compound; space group; functional; result
ZrNiSb; P6₃mc; r²SCAN; average volume per atom 18.4 Å³ per atom
Ho6WO12; R-3; r²SCAN; "mass per unit volume 9.03 g cm⁻³; energy relative to the most stable decomposition products -15 meV atom⁻¹"
Rb₄ZnSb₂; R-3m; r²SCAN+rVV10; magnetization M 0.00 μB per atom
bismuth(III) phosphate (BiPO₄); I-42m; r²SCAN; magnetization M 0.00 μB per atom